C₂₀H₄₄N₄NiO₄P₂S₄ (space group P1̄, No. 2); r2SCAN+rVV10; C 2p orbital occupancy per atom 2.9; VBM-referenced center of mass of the occupied C 2p partial DOS -5.75 eV; P 3p orbital occupancy per atom 1.3; VBM-referenced center of mass of the occupied P 3p partial DOS -6.94 eV; O 2p orbital occupancy per atom 4.4; VBM-referenced center of mass of the occupied O 2p partial DOS -5.45 eV
C₃H₉NO₃S (space group P2₁2₁2₁, No. 19); r2SCAN+rVV10; C 2p orbital occupancy per atom 3.1; VBM-referenced center of mass of the occupied C 2p partial DOS -4.64 eV; H 1s orbital occupancy per atom 0.7; VBM-referenced center of mass of the occupied H 1s partial DOS -5.44 eV; O 2p orbital occupancy per atom 4.9; VBM-referenced center of mass of the occupied O 2p partial DOS -2.38 eV
Rb₂AgInCl₆ double perovskite; r2SCAN+rVV10; Rb 4p orbital occupancy per atom 6.0; VBM-referenced center of mass of the occupied Rb 4p partial DOS -9.79 eV; Ag 4d orbital occupancy per atom 9.9; VBM-referenced center of mass of the occupied Ag 4d partial DOS -2.00 eV; In 5s orbital occupancy per atom 0.8; VBM-referenced center of mass of the occupied In 5s partial DOS -7.31 eV
Dy2Co12P7 (space group P-6); r²SCAN; Dy 5d orbital occupancy per atom 2.6; occupied Dy 5d band center relative to the Fermi level -3.72 eV; Co 3d orbital occupancy per atom 7.9; occupied Co 3d band center relative to the Fermi level -2.40 eV; P 3p orbital occupancy per atom 3.7; occupied P 3p band center relative to the Fermi level -5.51 eV
ZrCoAl5 (space group P4/mmm); r²SCAN; Zr 4d orbital occupancy per atom 3.5; occupied Zr 4d band center relative to the Fermi level -2.76 eV; Co 3d orbital occupancy per atom 8.1; occupied Co 3d band center relative to the Fermi level -2.11 eV; Al 3p orbital occupancy per atom 2.1; occupied Al 3p band center relative to the Fermi level -3.90 eV
Mg6PtGa2 (space group P-62m); r²SCAN; Pt 5d orbital occupancy per atom 9.5; occupied Pt 5d band center relative to the Fermi level -3.46 eV; Ga 4s orbital occupancy per atom 1.7; occupied Ga 4s band center relative to the Fermi level -6.10 eV; Ga 4p orbital occupancy per atom 3.3; occupied Ga 4p band center relative to the Fermi level -2.49 eV
Sr₂Pd₅Ag₁₂ (space group R3̄m, No. 166); r²SCAN; Pd 4d orbital occupancy per atom 9.5; occupied Pd 4d band center relative to the Fermi level -2.29 eV; Ag 4d orbital occupancy per atom 9.9; occupied Ag 4d band center relative to the Fermi level -4.74 eV
YScAgIn (space group F4̄3m, No. 216); r²SCAN; In 5s orbital occupancy per atom 1.2; occupied In 5s band center relative to the Fermi level -5.95 eV; In 5p orbital occupancy per atom 2.9; occupied In 5p band center relative to the Fermi level -1.98 eV
Mg₂Ni₃P (space group R3̄m, No. 166); r²SCAN; Ni 3d orbital occupancy per atom 9.0; occupied Ni 3d band center relative to the Fermi level -2.26 eV; P 3p orbital occupancy per atom 4.1; occupied P 3p band center relative to the Fermi level -5.57 eV
ordered Rb₁.₅K₀.₅MnCl₄ (space group P3̄m1, No. 164); r2SCAN+U+rVV10; Cl 3p orbital occupancy per atom 5.7; VBM-referenced center of mass of the occupied Cl 3p partial DOS -1.75 eV
Tb₃Tl₅ (space group Cmcm, No. 63); r²SCAN; Tb 5d orbital occupancy per atom 2.1; occupied Tb 5d band center relative to the Fermi level -2.05 eV; Tl 6s orbital occupancy per atom 1.3; occupied Tl 6s band center relative to the Fermi level -6.70 eV; Tl 6p orbital occupancy per atom 2.0; occupied Tl 6p band center relative to the Fermi level -2.50 eV
TbCo₂In (space group Pmma, No. 51); r²SCAN; Tb 5d orbital occupancy per atom 2.3; occupied Tb 5d band center relative to the Fermi level -2.46 eV; Co 3d orbital occupancy per atom 7.7; occupied Co 3d band center relative to the Fermi level -2.74 eV; In 5s orbital occupancy per atom 1.2; occupied In 5s band center relative to the Fermi level -6.17 eV
ruarsite (RuAsS) (space group P21/c); r²SCAN; S 3p orbital occupancy per atom 4.2; VBM-referenced center of mass of the occupied S 3p partial DOS -4.64 eV
Ca₂BiNiO₆ (space group P2₁/m, No. 11); r2SCAN+U; Ni 3d orbital occupancy per atom 8.1; occupied Ni 3d band center relative to the Fermi level -3.31 eV; Bi 6s orbital occupancy per atom 0.9; occupied Bi 6s band center relative to the Fermi level -9.33 eV; Bi 6p orbital occupancy per atom 1.1; occupied Bi 6p band center relative to the Fermi level -4.65 eV
La₂IrSn₈ (space group P4/mmm, No. 123); r²SCAN; Sn 5s orbital occupancy per atom 1.5; occupied Sn 5s band center relative to the Fermi level -7.33 eV; Sn 5p orbital occupancy per atom 2.4; occupied Sn 5p band center relative to the Fermi level -3.24 eV
Tl₆PoO₆ (space group R3̄, No. 148); r²SCAN; Tl 6s orbital occupancy per atom 1.7; VBM-referenced center of mass of the occupied Tl 6s partial DOS -3.50 eV; Tl 6p orbital occupancy per atom 0.8; VBM-referenced center of mass of the occupied Tl 6p partial DOS -2.81 eV; Po 6p orbital occupancy per atom 1.4; VBM-referenced center of mass of the occupied Po 6p partial DOS -4.65 eV